Formula	Symmetry	Case	Theory	Remark	Result
gas-phase reaction SiCl(CH3)3 + SiH3NHSiH3 → Si(CH3)3(N(SiH3)2) + HCl	-	second reactant: a molecular model of an imide bridge; surface modeled: silicon nitride	ωB97M-V//ωB97X-D3(BJ)	not checked against measurements	enthalpy barrier at 298 K with respect to the free reactants on the singlet potential energy surface 117.9 kJ mol⁻¹
tin-alloyed rutile TiO2 containing 6 Sn in place of Ti per 8 formula units	-	one quasi-random cell, stress-free, space group Imm2, the ideal rutile cell's axes a ≤ b, single domain at 0 K and fixed strain	DFT (LDA)	the same calculation in r2SCAN+rVV10 missed its lab check; a very soft mode makes the permittivity uncertain along one axis; functionals disagree over twofold along one direction; functionals disagree on whether it's polar; undoped rutile TiO2 comes out much too soft	avg. static dielectric constant κ 118; static dielectric constant along a 168; total (electronic + ionic) dielectric constant along b 168; c-axis static dielectric constant 17.1
NiSi2	Fm-3m	free-standing 0.81 nm diameter [110] nanowire, 15 atoms per repeat, as Ni5Si10	DFT (r2SCAN)	magnetic here, unlike the bulk, perhaps spuriously; another spin state competes	density of states at the Fermi level 0.345 states/(eV atom)
SiH2F(a) → SiH2(a) + F(a) on the Si-terminated (111) face of TiSi2, Strukturbericht C54	-	-	rev-vdW-DF2	this method missed its lab check	E_a from the adsorbed reactant 0.30 eV
quartz (silica)	P3221	Pd_Si center	r2SCAN with HSE06 band edges	-	zero-phonon line energy E_ZPL for capture of an electron by the defect with charge 0 4.68 eV; relaxation energy for electron capture in charge state 0 0.96 eV; mean phonon energy ħω for electron capture at q = 0 95 meV; classical barrier for nonradiative electron capture in the 0 charge state 3.58 eV; emission linewidth at room temperature for electron capture by the 0 charge state 0.73 eV
pristine W(100)	-	one impact of a neutral 25 eV He atom, incident along the normal, on a line that passes 0.53 Å from W at the top and 1.73 Å from W 1.5 Å below the top, slab at 0 K, depths below the host's highest atom, negative above it	r2SCAN molecular dynamics	one trajectory, not a mean	slab KE at t = 13.1 fs 1.23 eV; slab KE at t = 17.1 fs 1.22 eV; slab KE at t = 20.9 fs 1.16 eV; slab KE at t = 24.8 fs 1.08 eV; slab KE at t = 28.6 fs 0.98 eV; slab KE at t = 69.1 fs 0.45 eV
second transition state in the aqueous oxidation of the Si-Si bond of SiH(OSiH3)(SiH3)-SiH3 (a cluster model of silicon's native oxide) by HO2⁻	-	3 further explicit waters, etchant at 1 mol/L, multistep oxidation; at this point: Si-O forms, Si-Si breaks, O-O breaks and H transfer	ωB97M-V/SMD//B3LYP-D4	-	Si-Si Wiberg bond order (bond to the leaving group) 0.69; IAO-derived charge of the silicon center 0.88 e; IAO charge on the leaving Si 0.27 e
F_i defect in amorphous In-Ga-Zn oxide, cation ratio In:Ga:Zn = 1:3:6	-	at a site where it rests at charge -1 as a fluoride ion, with F bonded to Zn at 2.11 Å, In at 2.15 Å, Zn at 2.35 Å, Fermi level at the conduction band minimum, against ½F2	HSE06 (relaxed in HSE06)	a learned potential made the glass; not checked against measurements; one site in one model	ΔE_f (charge -1) -3.72 eV
amorphous HfO2 film surface with an areal OH density of 6.7/nm²	-	reaction O-[C3H9Si]* + Hf(NMe2)4 → O-Hf(NMe2)3* + [C3H9Si]NMe2 (Hf(NMe2)4 = tetrakis(dimethylamido)hafnium) at a full inhibitor layer of (dimethylamino)trimethylsilane (bound by SiMe3(NMe2) + H* → SiC3H9* + C2H7N; 2.5 per nm²), less one molecule per cell,, 1.19 nm² cell	r2SCAN+rVV10	not checked against measurements; one patch of a glass that a learned potential made; other bonds change too	E(adsorbed products) − E(separated reactants) -1.70 eV; overall energy change of reaction from isolated reactants to isolated products -0.61 eV
Ru	P63/mmc	N trapped at a vacancy, N next to 3 Ru	RPBE on rescaled r2SCAN geometries	not checked against measurements	ZPE-uncorrected E_bind(N_i–vacancy) with attraction taken as positive 1.17 eV; zero-point-corrected vacancy binding energy E_bind of interstitial N (ZPE from r2SCAN, positive when binding is favorable) 1.18 eV
fragmentation of an isolated W(CO)2(NH3) molecule into W(CO)(NH3)⁻ and CO upon electron attachment	-	-	r2SCAN-D4//ωB97X-D3(BJ)	not checked against measurements	0 K thermochemical threshold energy 1.95 eV
low-density a-InGaZnO4 (ρ = 5.53 g/cm³)	-	O vacancy holding one H (charge 0; as H on metal; the missing O was bonded to 1 In and 2 Zn; nearest metals Zn at 1.3 Å, Zn at 2.1 Å, In at 2.1 Å, Ga at 3.1 Å and Zn at 3.7 Å)	HSE06 on r2SCAN geometries	not checked against measurements; a learned potential made the glass; it may ionize in a larger cell; this form is never the stable one in HSE06	standard deviation σ of the entire In, Ga and H hyperfine pattern in ESR 460.0 mT; residual In, Ga and H hyperfine-induced ESR width without the dominant nucleus (SD of the full spectrum about its centre) 31.1 mT; spin-density participation ratio normalised to a cell of about 170 atoms 0.037